* Ge, barium substitutional: r2SCAN with HSE06 band edges (remark: a further charge may be stable; a charge may not be stable; this method missed its lab check) lowest charge state that is stable -2 e
* ferroelectric LiNbO3 in R3c, Ga on Nb's site: HSE (remark: a further charge may be stable) lowest charge state that is stable -2 e
* monoclinic HfO2 in P21/c, substitutional sulfur on the oxygen site, on the 4e site with 3 Hf + 1 O neighbours at a mean 2.19 Å: r2SCAN with HSE06 band edges (remark: a further charge may be stable; a charge may not be stable) lowest charge state that is stable -2 e
* c-BN, phosphorus in an interstitial position: HSE (remark: a lower state may be missing; a further charge may be stable; this method missed its lab check) lowest charge state that is stable -1 e